Computed values

## wurtzite ZnO in P63mc, V on Zn's site, charge +1, 2 unpaired electrons, no free-carrier scattering, 1e20 defects/cm³, averaged over directions
r2SCAN + T-matrix and Boltzmann transport results
remark: this method missed its lab check on dopants that give free carriers; the defect's scattering is probably a little low; leaves out scattering by the defect's spin or reorientation
LTC at 300 K with the defect modelled solely by changes in interatomic force constants: 44.0 W/(m K)

## corundum-type Ga2O3, La on the Ga site (La_Ga), charge q = 0, with off-site relaxation of La, n_def = 1×10²⁰ cm⁻³
r2SCAN + T-matrix and Boltzmann transport results
remark: this method missed its lab check; the change in the bonds probably reaches beyond the atoms calculated
κ_lat perpendicular to c at 300 K: 13.4 W/(m K)
lattice thermal conductivity along the c axis at 300 K: 13.6 W/(m K)

## SeZn, In on the Zn site (In_Zn), defects of charge +1 at 1 × 10²⁰ cm⁻³, no scattering by free electrons or holes
PBEsol (partly with r2SCAN force constants) + T-matrix and Boltzmann transport results
remark: the same calculation in r2SCAN missed its lab check on dopants that give free carriers
κ_L (300 K, defect mass perturbation only): 16.5 W/(m K)

## MgO in Fm-3m, Sb on Mg's site, charge -1, no free-carrier scattering, 1e20 defects/cm³
HSE06 (partly with r2SCAN force constants) + T-matrix and Boltzmann transport results
remark: the same calculation in r2SCAN missed its lab check on dopants that give free carriers; may not be converged in the phonon mesh
κ_L (300 K, defect mass perturbation only): 44.2 W/(m K)

## AlN, interstitial Co atom (Co_i), defects of charge -1 at 1 × 10²⁰ cm⁻³, no scattering by free electrons or holes
PBEsol (partly with r2SCAN force constants) + T-matrix and Boltzmann transport results
remark: the same calculation in r2SCAN missed its lab check on dopants that give free carriers; the defect's scattering is probably a little low; from a small supercell, whose images affect the defect strongly
κ_lat perpendicular to c at 300 K: 125 W/(m K)
lattice thermal conductivity along the c axis at 300 K: 124 W/(m K)

## Si, substitutional Rh dopant (Rh_Si), neutral charge state with 1 unpaired electron
r2SCAN + T-matrix and Boltzmann transport results
remark: this method missed its lab check; leaves out scattering by the defect's spin or reorientation; rough, as it's largely extrapolated to long waves; rough, as its electronic state depends on the k-points
phonon heat conductivity for 1 × 10²¹ defects per cubic centimeter at 300 K: 13.5 W/(m K)

## beta-N4Si3, Se on the N site (Se_N), N 2c site on the threefold axis, -1 charge state, free-carrier scattering neglected, directionally averaged
r2SCAN + T-matrix and Boltzmann transport results
remark: this method missed its lab check on dopants that give free carriers; the defect's scattering is probably a little low; may not be converged in the phonon mesh; this method makes the pure crystal's conductivity far too high
lattice heat conductivity for 1 × 10¹⁷ defects per cubic centimetre at 300 K: 204 W/(m K)
phonon heat conductivity for 1 × 10¹⁸ defects per cubic centimetre at 300 K: 196 W/(m K)
300 K lattice thermal conductivity at a defect density of 1E19 cm-3: 155 W/(m K)
lattice contribution to the thermal conductivity at 300 K with 1 × 10²⁰ defects per cm³: 73.9 W/(m K)

## zincblende Ge0.5Si0.5, Mg on the Si site (Mg_Si), ordered supercell, q = 0, 2 unpaired spins
r2SCAN + T-matrix and Boltzmann transport results
remark: this method missed its lab check; leaves out scattering by the defect's spin or reorientation; the change in the bonds probably reaches beyond the atoms calculated; rough, as its electronic state depends on the k-points; the real, disordered material conducts heat much less well; sensitive to a small gap between the defect's levels
lattice heat conductivity for 1 × 10¹⁷ defects per cubic centimetre at 300 K: 127 W/(m K)
phonon heat conductivity for 1 × 10¹⁸ defects per cubic centimetre at 300 K: 120 W/(m K)
300 K lattice thermal conductivity at a defect density of 1E19 cm-3: 90.7 W/(m K)
lattice contribution to the thermal conductivity at 300 K with 1 × 10²⁰ defects per cm³: 41.6 W/(m K)
phonon heat conductivity for 1 × 10²¹ defects per cubic centimeter at 300 K: 14.0 W/(m K)